First-principles data

At the rev-vdW-DF2 level, SiH3(NEt2) adsorbed on bare CoSi2(111), ending in a Si-Co-Si trilayer (intact molecule, surface coverage 0.91 nm^-2) (remark: at best metastable, as a reacted form is lower in r2SCAN+rVV10) shows a shortest bond from adsorbate N to surface Si of 2.11 Å.
At the rev-vdW-DF2 level, N2H4 adsorbed on bare NiSi(010), in the setting Pnma, whose b is the shortest axis (coverage 0.89 per nm², intact) (remark: the thin slab distorts; the surface is metastable, as it has a lower form; at best metastable, as a reacted form is lower in r2SCAN+rVV10) shows a shortest bond from adsorbate N to surface Si of 1.97 Å.
According to rev-vdW-DF2, SiH<sub>3</sub>OCH(CH<sub>2</sub>N(CH<sub>3</sub>)<sub>2</sub>)(CH<sub>3</sub>)/Si-terminated NiSi<sub>2</sub>(111) (remark: some starts fell apart, so it may be short-lived) has a shortest N–Si bond length between adsorbate and surface of 2.16 Å, a longest C-C bond length in the adsorbate of 1.54 Å, a d<sub>max</sub>(C-N) within the adsorbate of 1.50 Å, a C-O bond length of the adsorbed species of 1.44 Å, an O-Si bond length of the adsorbed species of 1.66 Å and a d<sub>max</sub>(Si-H) within the adsorbate of 1.50 Å.